{"formula": "PdZnP4 (palladium zinc phosphide)", "sg": "Pc", "case": "gold on the palladium site (Au_Pd), on 1 of 4 sublattice sites", "xc": "revPBE", "remark": "doubtful: it includes the strain energy of another functional's geometry", "substitution energy E_sub [eV]": 1.43}
{"formula": "RuNiSi4 (ruthenium nickel silicide)", "sg": "P4/mmm", "xc": "DFT (PBEsol)", "near-Fermi-level density of states (DOS, window half-width ≈ 0.2 eV) [states/eV per atom]": 0.344}
{"formula": "ordered AlAs0.5P0.5", "sg": "Pmc21", "xc": "DFT (PBE)", "remark": "doubtful: it includes the strain energy of another functional's geometry", "ΔHf [eV/atom]": -0.55}
{"formula": "Pd-Ni-In compound PdNiIn3", "sg": "P3m1", "xc": "DFT (PBEsol)", "bulk modulus K [GPa]": 110}
{"formula": "InGa2P3 (indium gallium phosphide)", "sg": "Cmc21", "case": "(110) slab, film thickness 7.7 Å", "xc": "DFT (PBEsol)", "surface energy per unit area [J/m²]": 0.68}
{"formula": "AgBiAsCl", "sg": "R3m", "xc": "r2SCAN+D3(BJ)", "calculated lowest direct bandgap [eV]": 1.296}
{"formula": "ordered ZnSe0.5Te0.5", "sg": "P3m1", "measured": "ZnSe0.5Te0.5 (alloy, F-43m): band gap 2.3 eV", "xc": "HSE06@PBE", "calculated energy gap [eV]": 1.32}
{"formula": "ordered W0.5Mo0.5", "case": "thin (010)-oriented layer, ~9 Å thick ({110} of the parent cubic lattice), outermost Mo replaced by Ta", "xc": "DFT (PBEsol)", "mean nearest-neighbor separation [Å]": 2.675, "thickness t measured between outermost atomic centres [Å]": 6.712}